Calculated properties

When jadarite LiNaHSiB3O8 is calculated with DFT (r2SCAN), the O 2p orbital occupancy per atom is 5.0 and the mean energy of the filled oxygen 2p states measured from the valence band edge is -2.95 eV. We ran DFT (r2SCAN) on Sn2CuMn2 [#51] and found that its Sn 5p orbital occupancy per atom is 3.1 and its band center ε_5p − E_F of occupied Sn states is -3.33 eV. When VCeRbO5 [#15] is calculated with DFT (r2SCAN), the V 3d orbital occupancy per atom is 2.9, the mean energy of the filled vanadium 3d states measured from the valence band edge is -2.98 eV, the O 2p orbital occupancy per atom is 4.7 and the mean energy of the filled oxygen 2p states measured from the valence band edge is -1.83 eV. We ran DFT (r2SCAN) on Fe4CeB4 [#86] and found that its Ce 5d orbital occupancy per atom is 2.4, its band center ε_5d − E_F of occupied Ce states is -3.44 eV, its Ce 4f orbital occupancy per atom is 1.1, its band center ε_4f − E_F of occupied Ce states is -0.74 eV, its Fe 3d orbital occupancy per atom is 6.8 and its band center ε_3d − E_F of occupied Fe states is -2.46 eV. We ran DFT (r2SCAN) on Sr8Ga16S31 [P1] and found that its Ga 4s orbital occupancy per atom is 1.0, its mean energy of the filled gallium 4s states measured from the valence band edge is -7.55 eV, its Ga 4p orbital occupancy per atom is 1.7, its S 3p orbital occupancy per atom is 4.8 and its mean energy of the filled sulfur 3p states measured from the valence band edge is -2.50 eV. When CaGa3Ge [Cm] is calculated with DFT (r2SCAN), the Ge 4p orbital occupancy per atom is 3.0 and the band center ε_4p − E_F of occupied Ge states is -3.33 eV. When W4YO12 [#69] is calculated with r2SCAN+U, the Y 4d orbital occupancy per atom is 1.1, the band center ε_4d − E_F of occupied Y states is -5.86 eV, the W 5d orbital occupancy per atom is 3.2, the band center ε_5d − E_F of occupied W states is -6.12 eV, the O 2p orbital occupancy per atom is 4.9 and the band center ε_2p − E_F of occupied O states is -5.34 eV. When Au4Y3Ge2 [#12] is calculated with DFT (r2SCAN), the Y 4d orbital occupancy per atom is 2.0, the band center ε_4d − E_F of occupied Y states is -2.92 eV, the Au 5d orbital occupancy per atom is 9.6, the band center ε_5d − E_F of occupied Au states is -5.12 eV, the Ge 4s orbital occupancy per atom is 1.5 and the band center ε_4s − E_F of occupied Ge states is -9.00 eV.